Calculated properties

r²SCAN+rVV10 gives a free-standing (001) slab of monoclinic (P21/c) ZrO2 with 4 cation layers (double-sided H2O adsorption, 2 per side per 27 Å² cell) (remark: not checked against measurements) an energy relative to the bulk monoclinic (P21/c) phase and free H2O at 0 K of -22.7 meV per cation. HSE06-D3(BJ)//r²SCAN+rVV10 predicts that the reaction Si* + F* + HNMe2(g) → Si(NMe2)* + HF(g) at a top Si atom (originally bonded to 3 O and 1 F) on amorphous SiO2 with 4.1 F/nm² (1.45 nm² surface cell) (remark: not checked against measurements; a state may be metastable; one patch of a glass that a learned potential made) has a reaction energy of the ligand's uptake of 0.64 eV. detailed balance with unit sticking on optB88-vdW//rev-vdW-DF2 gives cyclo-CH2CH2CH2CHCH adsorbed on Rh(211) (remark: the same calculation in rev-vdW-DF2 missed its lab check on binding energies) a log10 of the desorption rate constant in s⁻¹ (200 °C) of -2.1, a log10 of the desorption rate constant in s⁻¹ (300 °C) of 1.3 and a log10 of the desorption rate constant in s⁻¹ (400 °C) of 3.6. LAK on r²SCAN geometries gives Si-doped GaN (P63mc, 1.39% of Ga sites substituted, 6.1×10²⁰ cm⁻³) (neutral dopants in a periodic supercell, undoped r2SCAN lattice parameters, without SOC) (remark: not checked against measurements) a dopant scattering potential for electrons (rms matrix element times cell volume, between states 0.40 Å⁻¹ apart and 0.65 eV from the band edge) of 59 eV Å³. DFT-r2SCAN gives an O atom (bonded to 1 In, 1 Ga and 2 Zn at 1.86 to 2.29 Å) in amorphous InGaZnO4 quenched at 270 K/ps (defect-free, melt-quenched sample 6) (remark: such values missed their lab check; a learned potential made the glass) a quadrupole coupling C_Q of ¹⁷O of -3.21 MHz and a field-gradient asymmetry η of 0.13. DFT-r2SCAN gives Al diffusion via vacancies in NbN (space group P-6m2) (on the Nb sublattice, in a pair with one Nb vacancy) (remark: not checked against measurements) a solute-vacancy binding energy (positive if they attract) of 0.70 eV. rev-vdW-DF2//r²SCAN+rVV10 predicts that Br2 precursor or gas species adsorbed on hydroxylated anatase TiO2(001), terminal OH site density 4.7/nm² (adsorbed as the whole molecule, 0.78 per square nanometre) (remark: not checked against measurements; the real surface's reconstruction is left out) has an adsorption energy (negative if bound) of -0.38 eV. rev-vdW-DF2 gives Ni(PF3) adsorbed on Ni/Si-terminated NiSi(111) a net Bader charge on the adsorbate of -0.33 e, a work function change on adsorption (one adsorbate per 1.16 nm²) of 0.17 eV and a highest harmonic wavenumber of the adsorbate of 826 cm-1. r²SCAN with HSE06 band edges gives Mn replacing In in bixbyite In2O3 (24d Wyckoff site, 6 O neighbors at an average of 2.19 Å, most favourable growth conditions, Δμ_Mn = -2.98 eV and Δμ_In = -2.22 eV relative to the elemental phases) (remark: a lower state may be missing; not checked against measurements) a formation energy with Fermi level at valence band top (charge +1) of -1.65 eV, a formation energy with Fermi level at valence band top (charge 0) of 0.50 eV and a formation energy with Fermi level in mid gap of -0.35 eV. DFT-r2SCAN predicts that Zn and Ti co-doped wurtzite AlN (12.5% and 12.5% of cation sites, respectively) (zero stress, one Al36Zn6Ti6N48 SQS supercell, best unconstrained minimum-energy path found for switching 48 f.u.) (remark: not checked against measurements) has a switching barrier of 74.5 meV per formula unit. ωB97M-V without VV10//ωB97X-D3(BJ) gives gaseous Se(CF3)Cl (name: chloro(trifluoromethyl)selenium) a dipole moment of 1.20 D. r²SCAN-D4/SMD//B3LYP-D4 with no outer waters gives the displacement of H2O from [Co(NH3)4(H2O)2]³⁺ by NH3 to form [Co(NH3)5(H2O)]³⁺ in aqueous solution (remark: the same calculation in ωB97M-V/SMD missed its lab check; the method's mean absolute error on like measurements is 8.8 log units) a log10 of the binding constant at 25 °C of 9.0. HSE06 + Boltzmann transport with a constant mean free path predicts that CaAgBi (space group P6_3/mmc) (r2SCAN-relaxed structure) (remark: not checked against measurements; without dispersion, so weakly bound layers or chains may lie too far apart; its Fermi surface is small, so slight doping could change this greatly) has a transverse orbital magnetoresistance Δρ/ρ (averaged over three axes, with field times mean free path at 100 T nm) of 11 %, a transverse orbital magnetoresistance Δρ/ρ (averaged over three axes, with field times mean free path at 1000 T nm) of 450 %, a longitudinal orbital magnetoresistance Δρ/ρ (averaged over three axes, with field times mean free path at 100 T nm) of 1.1 % and a longitudinal orbital magnetoresistance Δρ/ρ (averaged over three axes, with field times mean free path at 1000 T nm) of 10 %. DFT (LDA) gives polar orthorhombic Hf0.5Zr0.5O2 (space group 29) with a cation-site Ge fraction of 6.25% ((111)-oriented film, ε = +1% (biaxial), one Hf15Zr15Ge2O64 special quasirandom structure, monodomain, x1 along the long cell axis, x3 along P referenced to fluorite) (remark: not checked against measurements) a piezoelectric constant e33 of -1.77 C/m², a piezoelectric constant e31 of -2.12 C/m², a piezoelectric constant e32 of -1.79 C/m², a piezoelectric constant e15 of -0.39 C/m² and a piezoelectric constant e24 of 0.81 C/m². DFT-r2SCAN gives Br replacing N in α-Si3N4 (6c site, 3-fold coordinated by silicon, average site–Si distance 1.73 Å) a distance from the Br atom to its nearest neighbour, Si (charge +2) of 2.21 Å, a displacement of the Br atom from the lattice site (charge +2) of 0.53 Å, a distance from the Br atom to its nearest neighbour, Si (charge 0) of 2.40 Å, a displacement of the Br atom from the lattice site (charge 0) of 1.90 Å, a distance from the Br atom to its nearest neighbour, Si (charge -1) of 2.42 Å and a displacement of the Br atom from the lattice site (charge -1) of 2.17 Å. harmonic transition-state theory on optB88-vdW//rev-vdW-DF2 predicts that the reaction of adsorbed Mo(NH)Cl4 to form adsorbed Mo(HCl)NCl3 at the molybdenum/nitrogen-terminated (001) face of beta-phase Mo2N (remark: the same calculation in rev-vdW-DF2 missed its lab check on barriers; no saddle was found on the path) has a log10 of the forward rate constant in s⁻¹ (200 °C) of -1.0, a log10 of the forward rate constant in s⁻¹ (300 °C) of 1.9 and a log10 of the forward rate constant in s⁻¹ (400 °C) of 3.9.